First-principles data

Task: estimate the PBEsol result for the band of the rock of CH3 bonded to C (mixed with the C-C stretch of CH2 bonded to C and Si; wag of CH2 bonded to C and Si; one mode per cell) at the reacting site after the step O-H* + O-Si(nPr)Cl2* → (O)2Si(nPr)Cl* + HCl (earlier: Si(nPr)Cl3 binds at O-H and loses Cl as HCl) on amorphous SiO₂ with 4.1 OH/nm² (1.5 nm² per periodic cell) (remark: not checked against measurements; one small patch, and a learned potential made the glass; the product may have lower forms; rough, from few k-points).
Answer: IR intensity per cell summed over both in-plane directions 37 km/mol